Computed values

anatase TiO<sub>2</sub> supercell of 16 formula units with 1 P substituting for Ti and 1 N for O, lowest arrangement found, stress-free, space group P1, the ideal anatase cell's axes a ≤ b
functional: DFT (LDA)
remark: not checked against measurements
a-axis length: 3.708 angstrom
unit-cell edge length b: 3.757 angstrom
c-axis length: 9.552 angstrom
unit-cell volume per formula unit (V/Z): 33.27 Å3
maximum deviation of the cell angles from 90°: 0.2 °

reaction Ir(cod)(Cp)* + O* → Ir(cyclo[CH<sub>2</sub>CH<sub>2</sub>CHCHCH<sub>2</sub>CHCHCH])(Cp)* + OH* on Ir(100), cod: 1,5-cyclooctadiene
functional: harmonic transition-state theory on r2SCAN+rVV10//rev-vdW-DF2
remark: the same calculation in rev-vdW-DF2 missed its lab check on barriers; an adsorbate's ring lies on the surface, and has nearly left its metal
lg(k<sub>rev</sub>/s⁻¹) at 300 °C, site-normalised, unit coverages: -32.9

hydroxylated wurtzite ZnO(0001) surface at a bridging OH coverage of 5.6 nm⁻², band of the bend of OH bonded to Hf and Zn (the lower in wavenumber of 2 such; one mode per cell) at the reacting site after the step O-H* + HfCl4 → O-HfCl3* + HCl, 1.1 nm² cell
functional: r2SCAN+rVV10
remark: not checked against measurements; the slab has an unscreened polarization field; the product may have lower forms
surface-normal component of the infrared intensity per cell: 0.6 km/mol

amorphous In-Ga oxide (In:Ga = 1:5), Ga atom (bonded to 5 O; to 4 O without the defect; 3.49 Å from the defect) at interstitial H (charge +1; as a hydroxyl; nearest metals Ga at 2.3 Å, Ga at 2.5 Å, In at 2.8 Å, Ga at 2.8 Å and In at 3.3 Å)
functional: HSE06 on r2SCAN geometries
remark: such values missed their lab check; a learned potential made the glass; includes a lasting rearrangement of the glass
gallium-71 quadrupolar coupling C_Q: 23.6 MHz

fluorinated (-111) surface of monoclinic HfO<sub>2</sub> with 18.3 F atoms per nm², surface F atom (bonded to Hf; 0.4 Å below the adsorbate-free surface's top heavy atom) beside intact adsorbed AlMe2Cl, coverage 0.76 per nm²
functional: PBEsol ΔSCF on r2SCAN+rVV10 geometries
remark: its lab check passed, but had no case like this; the surface is metastable, as it has a lower form; a bond of the surface opens
F 1s binding energy (referenced to the vacuum level of the adsorbate-free surface, calibrated to one measured line): 691.02 eV

HfO<sub>2</sub>/SiO<sub>2</sub> on a (110)-oriented silicon substrate, Si atom (bonded to 3 O at 1.63 to 1.73 Å; 1.4 Å from the defect's centre; 0.9 Å into the amorphous SiO2 from the SiO2/HfO2 interface nearest the channel's upper face) at an O vacancy (charge 0; 1.0 Å into the amorphous SiO2 from the SiO2/HfO2 interface nearest the channel's upper face) in a stack
functional: HSE06 ΔSCF
remark: atoms' shifts narrowly missed their lab check; one small model of the interface; the frozen core made Si's shifts 12% too large in test molecules
change in the same atom's Si 2p binding energy on introducing the defect: -1.29 eV

tetragonal perovskite barium titanate, substitutional Sc impurity at the Ba site, in the growth that favours it most, with chemical potentials relative to the elements of -2.96 eV for Sc and -2.29 eV for Ba
functional: r2SCAN with HSE06 band edges
remark: the perfect host is probably unstable at 0 K; not checked against measurements
formation energy in the +1 charge state with the Fermi level at the valence band maximum: -1.95 eV
defect formation energy at mid-gap: -0.30 eV

gaseous ZrCl(NMe2)2, name: chlorobis(dimethylamido)zirconium
functional: binary-encounter-Bethe (BEB) theory on G0W0 levels//ωB97X-D3(BJ)
remark: not checked against measurements
total cross section for ionization by electron impact at 8 eV: 0.442 Å²
total cross section for ionization by electron impact at 10 eV: 1.26 Å²
total cross section for ionization by electron impact at 12 eV: 2.55 Å²
total cross section for ionization by electron impact at 15 eV: 5.54 Å²
total cross section for ionization by electron impact at 20 eV: 11.3 Å²
total cross section for ionization by electron impact at 30 eV: 19.2 Å²